First-principles data

We ran r2SCAN+rVV10 on K8TiAs4 (space group Fd-3m) (at 300 K) and found that its median heat-carrier MFP is 18 nm, its thermal-conductivity-weighted median phonon group velocity is 1.9 km s⁻¹ and its median lifetime of heat-carrying phonons is 8.1 ps.

We ran r2SCAN + SOC on D024 Pt₃Zr (space group P6₃/mmc, No. 194) (remark: The undoped crystal's own electrons and holes change the coefficient by 10 μV/K or more up to 10²⁰ per cm³ at 300 K, up to 10²¹ at 600 K and up to 10²¹ at 900 K, and the second set's often at heavier doping and lower temperature too. Those values, of which some even have their sign reversed, hang on the overlap, and on giving electrons and holes the same relaxation time. HSE06 gives these bands no gap) and found that its intrinsic S at T = 300 K (DOS scattering model) is 13 μV K⁻¹, its intrinsic S at T = 600 K (DOS scattering model) is 20 μV K⁻¹ and its intrinsic S at T = 900 K (DOS scattering model) is 18 μV K⁻¹.

When Br₁₂Ca₅Ge (space group C2/m, No. 12) (T = 300 K) is calculated with r2SCAN+rVV10, the cubic anharmonicity of the forces at classical thermal amplitudes as a percentage of the harmonic term is 24 and the Γ_4ph as a percentage of Γ_total for heat-carrying phonons is 16.

When SrCaZnAs2 (space group Cmc21) is calculated with r2SCAN + SOC (remark: The undoped crystal's own electrons and holes change the coefficient by 10 μV/K or more up to 10¹⁸ per cm³ at 900 K, and the second set's often at heavier doping and lower temperature too. Those values hang on the gap, and on giving electrons and holes the same relaxation time. r2SCAN usually makes a gap too narrow. HSE06 gives these bands a gap of 1.24 eV), the S (undoped, 600 K) is -218 μV K⁻¹ and the S (undoped, 900 K) is -174 μV K⁻¹.

We ran r2SCAN meta-GGA on Y₂Ga₂Te (yttrium gallium telluride) (space group R-3m, No. 166) and found that its superconducting critical temperature Tc at μ* = 0.10 is 0.00 K and its superconducting critical temperature Tc at μ* = 0.16 is 0.00 K.

We ran r2SCAN meta-GGA on Sc3SnC (space group Pm-3m) and found that its first moment of the normalized scandium partial phonon density of states is 220 1/cm, its first moment of the normalized tin partial phonon density of states is 116 1/cm and its first moment of the normalized carbon partial phonon density of states is 501 1/cm.

When Sr₂AuN (strontium gold nitride) (space group Cmcm, No. 63) is calculated with r2SCAN meta-GGA (remark: without LO-TO splitting), the highest optical phonon frequency at Γ is 409 1/cm.

When SSe₂Y₂ (space group Immm, No. 71) (T = 600 K) is calculated with r2SCAN+rVV10, the κph is 3.9 W m-1 K-1, the isotopically pure lattice thermal conductivity is 3.9 W m-1 K-1, the phonon thermal conductivity for a grain size of 100 nm is 2.9 W m-1 K-1, the lattice thermal diffusivity is 2.6 mm²/s, the isochoric volumetric heat capacity is 1.49 MJ/(m³ K) and the specific-heat-weighted anharmonic phonon linewidth in percent of frequency is 2.9.